DFT results

| Compound | System | Functional | Remark | Result |
|---|---|---|---|---|
| α-cristobalite SiO2(101) with 4.9 single silanols per nm² | O atom (in C7H9MgO3; bonded to 2 O) of the adsorbed product of the step O-Mg(EtCp)* + O3 → O-Mg(EtCpO3)* (earlier: Mg(EtCp)2 binds at O-H and loses EtCp as EtCpH), coverage 0.61 per nm² | PBEsol ΔSCF on r²SCAN+rVV10 geometries | its lab check passed, but had no case like this; the product may have lower forms; less sure, as electrons probably drifted into a level that the hole pulls down | O 1s BE (vs. E_vac of the adsorbate-free surface, one-point calibration to experiment) 538.94 eV; XPS chemical shift of O 1s from the substrate component 1.00 eV |
| fluorinated monoclinic HfO2(-111), with 18.3 F per nm² | O atom (bonded to C; one of 5 alike) of intact adsorbed dicobalt hexacarbonyl tert-butylacetylene, coverage 0.76 per nm² | r²SCAN ΔSCF on r²SCAN+rVV10 geometries | its lab check passed, but had no case like this; the surface is metastable, as it has a lower form; a bond of the surface opens; less sure, as electrons probably drifted into a level that the hole pulls down | O 1s BE (vs. E_vac of the adsorbate-free surface, one-point calibration to experiment) 539.50 eV; XPS chemical shift of O 1s from the substrate component 1.66 eV; final-state term of ΔEB(O 1s) relative to the substrate peak 0.77 eV |